Calculated properties

Within DFT (r2SCAN), Mg2Ta2O7 (Fd-3m) is found to have a ΔHf of -2.9 eV per atom.
Within hybrid DFT (HSE06), Cs2Na2HgSb2 (R-3m) is found to have a ΔHf of -0.4 eV per atom.
Within PET-OMat-S (machine-learned potential), RbScGeBr6 (P312) is found to have a ΔHf of -1.5 eV per atom.
ZrGeTe (P4/nmm) was studied in hybrid DFT (HSE06), where its ΔHf equals -0.9 eV per atom.